Q: What does HSE give for substitutional nickel on the boron site in c-boron nitride (charge +1, spin 1, about Cs symmetry, nucleus: N with 3 B at 1.55 to 1.56 Å and 1 Ni at 1.77 Å, 1.77 Å from the atom with the most spin)?
A: The net p spin on the atom (in its PAW sphere) is -0.076 electrons.

Q: What does HISS give for Mo on Si's site near the interface of amorphous SiO2 on monolayer MoS2 (3.1 Å into the amorphous SiO2 from interface 2, at a site bonded to 4 O) (remark: one site in one model; shallow levels aren't counted; includes a wider rearrangement of the stack)?
A: The stable charge with the Fermi level at the VBM of monolayer MoS2 is 1 e and the stable charge with the Fermi level at the CBM of monolayer MoS2 is 0.00 e.

Task: estimate the HSE result for one Cl atom replacing one O atom in amorphous Ga-Zn oxide (Ga:Zn atomic ratio 5:1) (average over sites) (remark: a learned potential made the glass; not checked against measurements).
Answer: transition level below conduction band (+1/-1) 0.01 eV

Task: estimate the r2SCAN with HSE06 band edges result for interstitial cobalt in ζ-niobium pentoxide (remark: a lower state may be missing; a further charge may be stable).
Answer: lowest stable charge 0.00 e